Computed values

Calculations on Ga₃AlPAs₃ (Amm2) (-0.8% axial strain in the [010] direction) with GLLB-SC yield a hole effective mass (harmonic mean over directions) of 0.170 m_e.
Calculations on ordered MoS₀.₅Se₁.₅ (P-6m2) (biaxial ε∥ = -1%, (0001) plane) with PBE+D3(BJ) yield a hole effective mass (harmonic mean over directions) of 1.246 m_e, an energy relative to the unstrained structure of 3.056 meV per atom and an average in-plane stress (σxx + σyy)/2 (tensile > 0) of -2.439 GPa.